Q: What does DFT (PBEsol) give for Ni6 Sc1 Zn1 in P-6m2, hexagonal?
A: The formation energy per atom is -0.22 eV atom⁻¹.